DFT results

When the reaction SiMe3(NHSiMe3) → hmds* + H* (by N-H scission, opening one of the surface's Si-O bonds; SiMe3(NHSiMe3) = hexamethyldisilazane) on methylated amorphous SiO2 (a model of SiOCH), with 2.8 Si-CH3 and 1.4 OH per nm² (1.45 nm² cell) is calculated with HSE06-D3(BJ)//r2SCAN+rVV10 (remark: r2SCAN+rVV10 missed its lab check on barriers; a higher saddle may lie on the way; one patch of a glass that a learned potential made; the saddle may be that of another motion; the slab may have a lower form), the transition-state energy relative to the adsorbed state is 2.04 eV and the ΔE‡ relative to the separated reactants is 0.90 eV.

We ran ωB97M-V//r2SCAN+rVV10 with a CCSD(T) cluster correction on the etch step (*Si)2(*SiH)GeF + HF(g) → (*Si)2GeF2 + *SiH2 (HF breaking the Ge-Si dimer bond; Ge in place of the reacting Si atom) on Si(100) 2×1 with both atoms of every dimer bearing one H (A = 1.18 nm² per surface cell) (remark: r2SCAN+rVV10 missed its lab check on barriers) and found that its intrinsic barrier from the adsorbed state is 1.86 eV, its saddle-point energy relative to the separated reactants is 1.44 eV and its reverse activation barrier, Ea,rev is 2.08 eV.